Calculated properties

## amorphous InGaZnO4, O atom (bonded to 2 In, 1 Ga and 1 Zn; 3.75 Å from the defect) at an O vacancy (charge +2; the missing O was bonded to 1 Ga and 3 Zn; nearest metals Zn at 2.1 Å, Zn at 2.6 Å, Zn at 2.7 Å, Ga at 2.9 Å and In at 3.5 Å)
LAK on r2SCAN geometries results
remark: such values missed their lab check; a learned potential made the glass
¹⁷O quadrupole coupling constant (C_Q): 2.88 MHz